First-principles data

TaPdAu in Pnma, #62 by a learned potential, quasi-harmonic to first order, on a structure that the potential relaxed and DFT didn't → orientationally averaged coefficient of linear thermal expansion α at 300 K from a machine-learned interatomic potential 8.7 10⁻⁶/K, average linear CTE (300–1000 K, MLIP) 8.9 10⁻⁶/K, mean Grüneisen constant at 300 K using a machine-learned force field 2.30, α_V K_T (300 K, ML potential) 5.75 MPa/K, a-axis CTE at 300 K (MLIP) 18.0 10⁻⁶/K, linear thermal expansivity parallel to b at T = 300 K (machine-learned force field) 0.4 10⁻⁶/K
Y2PI2 in P-3m1 by r²SCAN → 300 K resistivity of 8-nm-wide square nanowires calculated with the r²SCAN functional 41.6 μΩ-cm
TcIrB4 in Pmm2 by r2SCAN+rVV10 → calculated density 10.07 g/cm³, energy relative to competing phases 17 meV per atom, atomization energy per atom 6.88 eV per atom, density of states at the Fermi energy 0.27 per eV per atom
BaIrN in P4/mmm, #123 by r2SCAN+D3 → largest minus smallest principal plasma frequency 7.15 eV
B4 MgS by r2SCAN+rVV10 → hydrostatic charge constant (d_h) 1.3 pC/N, lowest principal piezoelectric d coefficient (E ∥ polar axis) -6.2 pC/N, largest shear component of the piezoelectric tensor d_ij 17.6 pC/N, max. thickness-shear k² 10.9 %
KCu2S2 in I4/mmm, #139, wavelength: 1494, thickness: 10 by r2SCAN+rVV10, for the best-conducting or the mean polarisation → lowest plasmon energy (best-conducting or mean polarization) 1.44 eV
ferroelectric CsH2PO4 by r²SCAN → computed band gap E_g 6.0 eV
NbSe4 in Pccm, #49 by r²SCAN → calculated density 4.47 g/cm³, energy relative to competing phases 60 meV per atom, atomization energy per atom 3.90 eV per atom, density of states at the Fermi energy 0.23 per eV per atom
NbO2I in P4mm, #99 by HSE → computed minimum direct energy gap 2.28 eV
Ba4PtHg3 in Im-3m, #229, wavelength: 800, thickness: 10 by GGA-PBEsol → minimum plasma frequency over polarization directions 4.68 eV, R at 800 nm 64 %, −Re(ε)/Im(ε) at a wavelength of 800 nm 0.73, CIE 1976 lightness (L*) 75, CIE a* -7, yellowness (b*) -3
ZnC2O4 in P2_1/c, #14 by r2SCAN+D4 → calculated density 3.58 g/cm³, energy relative to competing phases 84 meV per atom
ScMgCd2 in Fm-3m, #225 by r²SCAN → calculated density 5.84 g/cm³, energy relative to competing phases -37 meV per atom, atomization energy per atom 2.25 eV per atom, density of states at the Fermi energy 0.35 per eV per atom
Cd5Se4I2 in P-4m2, #115 by DD-r2SCANH with spin-orbit coupling → computed band gap E_g 2.2 eV
cubic perovskite CsSnBr3 by HSE → computed band gap E_g 0.9 eV
SnICl in P21/c by rev-vdW-DF2 → volume 32 A^3/atom
CuIn in P6/mmm, #191 by GGA-PBEsol → ρ_ph(300 K) along the most conductive axis 7.22 μΩ-cm, maximum-to-minimum directional resistivity ratio 1.32, phonon-limited electrical resistivity at 77 K from the Ziman formula 1.68 μΩ-cm, relative temperature coefficient of the electron-phonon resistivity, d(ln ρ)/dT, at 300 K 0.35 % per K, Drude transport lifetime τ_tr at T = 300 K 13.0 fs, PBEsol plasma energy 6.61 eV